Computed values

AlHfTaO6 (space group P21/c) by r²SCAN -> net magnetization 0.0 Bohr magnetons per atom
HfOSe (space group #198) by r²SCAN -> net magnetization 0.0 Bohr magnetons per atom